First-principles data

## zinc blende GaN with B on 12.5% of the cation sites, stress-free, one quasi-random Ga42B6N48 cell
r2SCAN+rVV10 results
volume per cation site: 21.00 Å³

## planar-constrained hexagonal h-Al0.67Sc0.33N with 12.5% of the cations replaced by La, stress-free, one quasi-random Al26Sc16La6N48 cell
r2SCAN+rVV10 results
volume per cation site: 24.44 Å³
c/a ratio: 1.216